Simulation summary

## InGaZnO₄ in the amorphous state, Zn atom (bonded to 5 O; 2.47 Å from the defect) at interstitial H (charge -1; as a hydroxyl; nearest metals Zn at 2.5 Å, Zn at 2.5 Å, Ga at 2.7 Å, In at 2.9 Å and Ga at 3.0 Å)
HSE06 on r2SCAN geometries results
remark: such values missed their lab check; a learned potential made the glass; it may ionize in a larger cell; metals trap two of the electrons, and in HSE06 such forms are almost never as stable as charge +1
quadrupole coupling C_Q of ⁶⁷Zn: -31.3 MHz

## amorphous In-Ga-Zn oxide (In:Ga:Zn = 1:1:2), Zn atom (bonded to 4 O; 3.72 Å from the defect) at interstitial H (charge -1; as a hydroxyl; nearest metals Zn at 2.4 Å, Zn at 2.5 Å, Zn at 2.6 Å, In at 2.8 Å and Zn at 3.1 Å)
r²SCAN results
remark: such values missed their lab check; a learned potential made the glass; it may ionize in a larger cell; metals trap two of the electrons, and in HSE06 such forms are almost never as stable as charge +1
quadrupole coupling C_Q of ⁶⁷Zn: -13.6 MHz
field-gradient asymmetry η: 0.63